Calculated properties

amorphous InGaZnO4, O atom (bonded to 2 In, 1 Ga and 1 Zn; to 2 In and 2 Ga without the defect; 3.10 Å from the defect) at an O vacancy (charge 0; the missing O was bonded to 1 In and 2 Ga; nearest metals Ga at 1.6 Å, Ga at 1.8 Å, In at 2.3 Å, Zn at 2.9 Å and Zn at 3.0 Å) by LAK on r2SCAN geometries (remark: such values missed their lab check; a learned potential made the glass) => oxygen-17 quadrupolar coupling C_Q -3.05 MHz